Simulation summary

tetragonal C4Ta3Zr [I4/mmm] by OFR2 -> DOS near E_F (about ±0.4 eV) 0.301 states/eV per atom
Ca3Pd2Ag [P4/mmm], neutral Ag vacancy, 24-atom cell by r²SCAN+SOC -> DOS near E_F (about ±0.4 eV) 0.387 states/eV per atom
1T-NbS2, Nb-site Pt (Pt_Nb), on 1 of 9 sublattice sites by GFN1-xTB (tight binding) -> DOS near E_F (about ±0.4 eV) 0.928 states/eV per atom
NbW3Se6Te2 [P3m1] by rev-vdW-DF2 -> DOS near E_F (about ±0.4 eV) 0.260 states/eV per atom
Ca3In12Sn [P4/mmm] by r²SCAN -> DOS near E_F (about ±0.4 eV) 0.454 states/eV per atom
cubic AlZn7 [Fm-3m], neutral Zn-site vacancy (V_Zn) (next to 12 Zn), supercell of 32 atoms by HSE -> DOS near E_F (about ±0.4 eV) 0.256 states/eV per atom
SrZrPd2 [P4/mmm], neutral Sr vacancy, 32-atom cell by r²SCAN -> DOS near E_F (about ±0.4 eV) 0.577 states/eV per atom
Sr2PtAuN [P4/mmm], neutral Au-on-Sr antisite, 30-atom cell by r²SCAN -> DOS near E_F (about ±0.4 eV) 0.387 states/eV per atom
monoclinic C5GeSi6 [Pm], neutral C-site vacancy (V_C) (site 3 of 5), supercell of 24 atoms by DFT-LDA -> DOS near E_F (about ±0.4 eV) 0.124 states/eV per atom
rhombohedral Fe8ScTi3 [R3m], Fe-site Cu (Cu_Fe) (site 1 of 4), on 1 of 24 sublattice sites by r²SCAN (remark: doubtful) -> DOS near E_F (about ±0.4 eV) 0.625 states/eV per atom, spin polarization near the Fermi level -20.69 %, M_tot per cell 38.11 Bohr magnetons, largest local magnetic moment (spin contribution) 2.551 Bohr magnetons
Hf3GaN [Cmcm], neutral H interstitial, 30-atom cell by GGA-PBEsol -> DOS near E_F (about ±0.4 eV) 0.477 states/eV per atom
orthorhombic Ge2LaLi [Pnma], Ge-site As (As_Ge) (4-fold site), on 1 of 16 sublattice sites by r²SCAN -> DOS near E_F (about ±0.4 eV) 0.284 states/eV per atom
orthorhombic Ba2GaPt3 [Pmm2] by BEEF-vdW -> DOS near E_F (about ±0.4 eV) 0.509 states/eV per atom
B2 CoGa [Pm-3m], Al substituting for Co, 1 in 16 by WC -> DOS near E_F (about ±0.4 eV) 0.570 states/eV per atom, spin polarization near the Fermi level 10.54 %, M_tot per cell 3.985 Bohr magnetons, largest local magnetic moment (spin contribution) 0.386 Bohr magnetons
trigonal Hf2SeTe5Zr [P3m1], Hf-site Bi (Bi_Hf) (next to 6 Te), on 1 of 8 sublattice sites by HSE06+D3(BJ) -> DOS near E_F (about ±0.4 eV) 0.174 states/eV per atom
orthorhombic InO4W [Cmmm], neutral W-site vacancy (V_W), supercell of 24 atoms by r²SCAN -> DOS near E_F (about ±0.4 eV) 0.527 states/eV per atom
Cr3Ir [Pm-3n] by MS2 -> DOS near E_F (about ±0.4 eV) 1.299 states/eV per atom
tetragonal CuPd2Sn [P4/mmm] by r²SCAN -> DOS near E_F (about ±0.4 eV) 0.457 states/eV per atom
D019 InTi3 [P63/mmc] by AM05 -> DOS near E_F (about ±0.4 eV) 1.293 states/eV per atom
cubic CuMoNbTi [F-43m] by optB88-vdW -> DOS near E_F (about ±0.4 eV) 0.895 states/eV per atom
cubic ordered FeCo2In0.75Ga0.25 [Pm-3m] by GGA-PBEsol -> DOS near E_F (about ±0.4 eV) 0.600 states/eV per atom, spin polarization near the Fermi level -25.20 %, largest local magnetic moment (spin contribution) 2.891 Bohr magnetons, mixing energy relative to FeCo2Ga and FeCo2In in the Fm-3m structure 4.370 meV per atom
HfTaSi [Fmmm] by SG4 -> DOS near E_F (about ±0.4 eV) 0.466 states/eV per atom
tetragonal AgPt9Y2 [P4/mmm] by HSE12s -> DOS near E_F (about ±0.4 eV) 0.633 states/eV per atom
orthorhombic IrMgO4 [Pnc2] by GGA-PBEsol -> DOS near E_F (about ±0.4 eV) 0.658 states/eV per atom